Simulation summary

Q: What does r2SCAN+rVV10 give for the 197Au Mössbauer parameters of LiAuThTe$_{3}$ (Cmcm, #63)?
A: The quadrupole splitting (Au) is 0.09 mm/s, the field gradient Vzz (Au) is 0.89 ×10²¹ V/m² and the field gradient's asymmetry (Au) is 0.15.

Task: estimate the r2SCAN result for the 197Au Mössbauer parameters of Sr$_{2}$PtAu (P2$_{1}$/m, #11).
Answer: quadrupole splitting (Au) 2.05 mm/s, field gradient Vzz (Au) 18.3 ×10²¹ V/m² and field gradient's asymmetry (Au) 0.58

Task: estimate the r2SCAN result for the 197Au Mössbauer parameters of Pd$_{2}$AuAl$_{2}$ (Cmc2$_{1}$, #36).
Answer: quadrupole splitting (Au) 0.62 mm/s, field gradient Vzz (Au) 5.82 ×10²¹ V/m² and field gradient's asymmetry (Au) 0.26

Task: estimate the r2SCAN result for the 193Ir Mössbauer spectrum of Sr2RuIrO6 (R-3).
Answer: quadrupole splitting (Ir) 0.08 mm/s, field gradient Vzz (Ir) 0.54 ×10²¹ V/m² and field gradient's asymmetry (Ir) 0.00

Task: estimate the r2SCAN+rVV10 result for the 197Au Mössbauer parameters of NaMgAuTe$_{2}$ (P2/c, #13).
Answer: quadrupole splitting (Au) -5.14 mm/s, field gradient Vzz (Au) -48.3 ×10²¹ V/m² and field gradient's asymmetry (Au) 0.13

Task: estimate the r2SCAN result for the 197Au Mössbauer spectrum of Sc4AgAu2Ga (R-3m).
Answer: quadrupole splitting (Au) 0.05 mm/s, field gradient Vzz (Au) 0.49 ×10²¹ V/m² and field gradient's asymmetry (Au) 0.00

Q: What does r2SCAN+rVV10 give for the 197Au Mössbauer parameters of ordered Cs$_{3}$AuBr$_{0.5}$Cl$_{1.5}$ (C2/m, #12)?
A: The quadrupole splitting (Au) is 0.13 mm/s, the field gradient Vzz (Au) is 1.20 ×10²¹ V/m² and the field gradient's asymmetry (Au) is 0.03.

Task: estimate the r2SCAN+rVV10 result for the 197Au Mössbauer parameters of Cs$_{8}$AuI$_{4}$Cl$_{3}$ (R$\bar{3}$m, #166).
Answer: quadrupole splitting (Au) -0.22 mm/s, field gradient Vzz (Au) -2.06 ×10²¹ V/m² and field gradient's asymmetry (Au) 0.00

Q: What does r2SCAN give for the 193Ir Mössbauer parameters of ZrIrPdCu (Pmmm, #47)?
A: The quadrupole splitting (Ir) is -3.45 mm/s, the field gradient Vzz (Ir) is -21.4 ×10²¹ V/m² and the field gradient's asymmetry (Ir) is 0.54.

Q: What does r2SCAN give for the 193Ir Mössbauer parameters of IrPd$_{2}$Al$_{4}$ (Cmmm, #65)?
A: The quadrupole splitting (Ir) is -0.65 mm/s, the field gradient Vzz (Ir) is -3.90 ×10²¹ V/m² and the field gradient's asymmetry (Ir) is 0.70.

Q: What does r2SCAN give for the 197Au Mössbauer parameters of AuNpN (P4/nmm, #129)?
A: The quadrupole splitting (Au) is 1.55 mm/s, the field gradient Vzz (Au) is 14.7 ×10²¹ V/m² and the field gradient's asymmetry (Au) is 0.00.

Task: estimate the r2SCAN result for the 193Ir Mössbauer spectrum of Hf2RhIr (Cmcm).
Answer: quadrupole splitting (Ir) 3.50 mm/s, field gradient Vzz (Ir) 22.1 ×10²¹ V/m² and field gradient's asymmetry (Ir) 0.39

Task: estimate the r2SCAN result for the 197Au Mössbauer spectrum of VPd5Au2 (I4/mmm).
Answer: quadrupole splitting (Au) 0.26 mm/s, field gradient Vzz (Au) 2.48 ×10²¹ V/m² and field gradient's asymmetry (Au) 0.01

Q: What does r2SCAN give for the 197Au Mössbauer parameters of Pd$_{7}$AuSb$_{2}$ (I4/mmm, #139)?
A: The quadrupole splitting (Au) is 0.16 mm/s, the field gradient Vzz (Au) is 1.50 ×10²¹ V/m² and the field gradient's asymmetry (Au) is 0.00.

Task: estimate the r2SCAN result for the 197Au Mössbauer parameters of Zr$_{3}$Pt$_{2}$AuZn$_{3}$ (P$\bar{6}$2m, #189).
Answer: quadrupole splitting (Au) 2.14 mm/s, field gradient Vzz (Au) 20.2 ×10²¹ V/m² and field gradient's asymmetry (Au) 0.00

Task: estimate the r2SCAN result for the 197Au Mössbauer parameters of FeNiAu (Imm2, #44).
Answer: quadrupole splitting (Au) -1.25 mm/s, field gradient Vzz (Au) -10.9 ×10²¹ V/m² and field gradient's asymmetry (Au) 0.69

Task: estimate the r2SCAN result for the 197Au Mössbauer spectrum of Sr2AuGa3 (P-6m2).
Answer: quadrupole splitting (Au) 3.06 mm/s, field gradient Vzz (Au) 28.8 ×10²¹ V/m² and field gradient's asymmetry (Au) 0.00

Q: What does r2SCAN give for the 193Ir Mössbauer parameters of La$_{2}$Mg$_{4}$IrAu (Amm2, #38)?
A: The quadrupole splitting (Ir) is 5.20 mm/s, the field gradient Vzz (Ir) is 30.7 ×10²¹ V/m² and the field gradient's asymmetry (Ir) is 0.78.

Q: What does r2SCAN give for the 193Ir Mössbauer spectrum of Sc12IrIn3 (P4/mmm)?
A: The quadrupole splitting (Ir) is 3.85 mm/s, the field gradient Vzz (Ir) is 24.9 ×10²¹ V/m² and the field gradient's asymmetry (Ir) is 0.00.

Task: estimate the r2SCAN+rVV10 result for the 197Au Mössbauer parameters of SrEuAu$_{2}$Sb$_{2}$ (P$\bar{3}$m1, #164).
Answer: quadrupole splitting (Au) 3.90 mm/s, field gradient Vzz (Au) 36.8 ×10²¹ V/m² and field gradient's asymmetry (Au) 0.00

Task: estimate the r2SCAN result for the 193Ir Mössbauer spectrum of Fe8Ir (I4/mmm).
Answer: quadrupole splitting (Ir) 0.49 mm/s, field gradient Vzz (Ir) 3.20 ×10²¹ V/m² and field gradient's asymmetry (Ir) 0.00

Task: estimate the r2SCAN result for the 197Au Mössbauer spectrum of La8AuAl2 (C2/m).
Answer: quadrupole splitting (Au) -0.67 mm/s, field gradient Vzz (Au) -6.00 ×10²¹ V/m² and field gradient's asymmetry (Au) 0.60

Task: estimate the r2SCAN result for the 197Au Mössbauer parameters of Sc$_{4}$Ru$_{3}$Au (P4/mmm, #123).
Answer: quadrupole splitting (Au) 0.56 mm/s, field gradient Vzz (Au) 5.33 ×10²¹ V/m² and field gradient's asymmetry (Au) 0.00

Task: estimate the r2SCAN+rVV10 result for the 197Au Mössbauer parameters of BaCeAuTeSe$_{2}$ (Cmcm, #63).
Answer: quadrupole splitting (Au) 0.68 mm/s, field gradient Vzz (Au) 5.67 ×10²¹ V/m² and field gradient's asymmetry (Au) 0.89

Task: estimate the r2SCAN result for the 197Au Mössbauer spectrum of TlAu(IO3)4 (C2).
Answer: quadrupole splitting (Au) 1.48 mm/s, field gradient Vzz (Au) 13.8 ×10²¹ V/m² and field gradient's asymmetry (Au) 0.20

Q: What does r2SCAN+rVV10 give for the 197Au Mössbauer parameters of Cs$_{4}$AuI$_{3}$ (Cmmm, #65)?
A: The quadrupole splitting (Au) is -0.07 mm/s, the field gradient Vzz (Au) is -0.59 ×10²¹ V/m² and the field gradient's asymmetry (Au) is 0.85.

Q: What does r2SCAN give for the 193Ir Mössbauer parameters of SrCoIrAs$_{2}$ (I$\bar{4}$m2, #119)?
A: The quadrupole splitting (Ir) is 1.29 mm/s, the field gradient Vzz (Ir) is 8.34 ×10²¹ V/m² and the field gradient's asymmetry (Ir) is 0.05.

Q: What does r2SCAN+rVV10 give for the 197Au Mössbauer parameters of AuAsTe (Cm, #8)?
A: The quadrupole splitting (Au) is 2.61 mm/s, the field gradient Vzz (Au) is 23.9 ×10²¹ V/m² and the field gradient's asymmetry (Au) is 0.41.

Task: estimate the r2SCAN result for the 193Ir Mössbauer parameters of Na$_{2}$IrF$_{6}$ (P4$_{2}$/mnm, #136).
Answer: quadrupole splitting (Ir) -6.63 mm/s, field gradient Vzz (Ir) -42.9 ×10²¹ V/m² and field gradient's asymmetry (Ir) 0.13

Task: estimate the r2SCAN+rVV10 result for the 197Au Mössbauer parameters of AuSnTe (Pca2$_{1}$, #29).
Answer: quadrupole splitting (Au) -0.38 mm/s, field gradient Vzz (Au) -3.46 ×10²¹ V/m² and field gradient's asymmetry (Au) 0.46

Task: estimate the r2SCAN+rVV10 result for the 197Au Mössbauer parameters of AuCl$_{5}$ (Cmcm, #63).
Answer: quadrupole splitting (Au) -1.83 mm/s, field gradient Vzz (Au) -17.2 ×10²¹ V/m² and field gradient's asymmetry (Au) 0.14

Task: estimate the r2SCAN result for the 197Au Mössbauer parameters of Ca$_{4}$AuSn$_{3}$ (Pmm2, #25).
Answer: quadrupole splitting (Au) 1.62 mm/s, field gradient Vzz (Au) 14.9 ×10²¹ V/m² and field gradient's asymmetry (Au) 0.38